monoclinic YScO2Te (P21/m) was studied in r2SCAN meta-GGA, where its highest polar longitudinal frequency equals 603 cm-1.